Simulation summary

A nanosheet of SnGeNBr was studied in PBEsol (remark: doubtful: it includes the strain energy of another functional's geometry), where its E_mix (reference: Sn₂NBr and Ge₂NBr sheets of the same type) equals 10.93 meV/atom.